crystal	case	functional	remark	mixing enthalpy ΔH_mix with respect to MnP₂SnS₆ and MnP₂SnSe₆ in the same 2D structure [meV per atom]
MnP₂SnSe₄S₂	ultrathin sheet	PBE	doubtful: it includes the strain energy of another functional's geometry	1.040